## α-As2Te3 (space group C2/m), substitutional Mn impurity at the Te site (site 3 of 3), 1 in 18
HSE06 hybrid DFT results
remark: doubtful: the moment doesn't fit the electron count, so bands are partly filled on this k-mesh
calculated largest gap near EF: 0.359 eV
calculated energy of the lowest unoccupied state relative to the highest occupied state: 0.000 eV
total magnetization of the cell: 4 μB
maximum spin magnetic moment on a single atom: 4.337 μB
lab value: undoped As2Te3 (monoclinic, C2/m): band gap = 1.0 eV (0 K)

## Sc4GaAl2N7 (space group Cm), substitutional Ti impurity at the Sc site (site 3 of 4), 1 in 12
HSE06 hybrid DFT results
calculated largest gap near EF: 1.583 eV
calculated energy of the lowest unoccupied state relative to the highest occupied state: 0.000 eV